DFT results

At the DFT (PBE) level, ZrTiGe2 (010) [Amm2, No. 38] (5.8 Å slab) shows an electronic density of states near the Fermi level (within about 0.2 eV) of 0.894 states/eV per atom. At the DFT (PBE) level, the (010) surface of HfSnO4 [Cmmm] (6.8 Å film) shows a CBM depth below vacuum of 5.1 eV. At the revTPSS level, Al2AsSb (100) [P-4m2, No. 115] (10.6 Å slab) (remark: doubtful: it includes the strain energy of another functional's geometry) shows a surface energy γ of 0.6 J m-2. According to DFT (PBE), the (001) surface of ZrSi2 [Cmcm] (5.5 Å film) (remark: doubtful) has an electronic density of states near the Fermi level (within about 0.2 eV) of 0.467 states/eV per atom. According to DFT (PBE), a neutral missing F atom (v_F) in indium(III) fluoride [R-3c, No. 167] (32-atom supercell) has an average nearest-neighbor outward relaxation at the defect site of 0.048 angstrom and a largest atomic shift in the host crystal of 0.134 angstrom. At the DFT (PBE) level, the (010) surface of CoNiGeSi [Pmn21] (5.3 Å film) (remark: doubtful: it includes the strain energy of another functional's geometry) shows a surface energy γ of 1.9 J m-2. At the hybrid DFT (HSE06) level, rock-salt lead(II) selenide (110) (13.2 Å slab) shows a valence band maximum below the vacuum level of 5.0 eV. According to r2SCAN+rVV10+SOC, WNbS2Te2 [P3m1, No. 156] (remark: doubtful: the average over energy may be far from the value at the Fermi level itself, and can even change the other way) has an electronic density of states near the Fermi level (within about 0.4 eV) of 0.427 states/eV per atom. Measurements on SiO2 (phase not stated) find a mean surface energy of 0.307 J/m² (silica). According to DFT (PBE), the (110) surface plane of orthorhombic tridymite (silicon dioxide) [C2221, No. 20] (4.4 Å slab) has a surface energy γ of 0.5 J m-2. At the DFT (PBE) level, Pb2SeTe [R-3m] shows a unit-cell parameter a of 4.521 angstrom and a unit-cell parameter c of 22.25 angstrom. According to DFT (r2SCAN), a neutral missing Pb atom (v_Pb) in Au2Pb [Fd-3m, No. 227] (24-atom supercell) has an average nearest-neighbor outward relaxation at the defect site of -0.080 angstrom and a largest atomic shift in the host crystal of 0.531 angstrom. According to hybrid DFT (HSE06), lanthanum oxytelluride [I4/mmm, No. 139] has a calculated direct band gap of 3.061 eV.